First-principles data

1. Sr2MnS3 (Pmn21): r2SCAN formation energy -1.99 eV per atom
2. Ta2V (Cmmm): r2SCAN+rVV10 (remark: the magnetic order is undecided) net magnetic moment 0.00 μB per atom
3. Cu2Se3 (Pbam), NM calculation: r2SCAN+rVV10 volume 20.5 Å³ per atom
4. Pd5Hg3Cd5S3 (Pmmm): HSE06 calculated band gap 0.00 eV
5. Ca3C3Se (P-6m2): diffusion Monte Carlo on cohesion (with LDA's fixed nodes) cohesive energy by diffusion Monte Carlo 5.14 eV per atom
6. Fe4Al2O9 (P-3c1): r2SCAN bulk modulus 226 GPa
7. cubic perovskite BaMoO3 (Pm-3m), element: O, hole: whole: r2SCAN, with a whole hole (remark: may be 1 to 2 eV off in a magnet with no gap) first inflection of the O K edge with a whole hole 530.0 eV, first peak of the O K edge with a whole hole 530.6 eV, tallest peak of the O K edge with a whole hole 535.5 eV
8. TiSn2As4 (P-3m1): r2SCAN+rVV10 density 5.42 g/cm³, energy above competing phases 115 meV/atom, cohesive energy 3.69 eV/atom, states at Fermi level 0.17 per eV per atom